| crystal | case | method | remark | log10 of the relative uptake rate on W(110) versus HfO$_{2}$ at 250 °C |
|---|---|---|---|---|
| clean W(110) vs. amorphous HfO$_{2}$ with 6.7 OH/nm² | initial uptake of MoO2Cl2 after the inhibitor acetylacetone (enol) (100 Pa; a full layer wherever it stays), 10 Pa precursor partial pressure | transition-state theory on rev-vdW-DF2//r²SCAN+rVV10 (no better than guessing on published processes) | this method missed its lab check on sticking probabilities; first steps on ideal surfaces, not a film's selectivity; one patch of a glass that a learned potential made; this approach missed its lab check on selectivity; uptake on HfO2 is rough; uptake on W(110) is rough | 3.9 |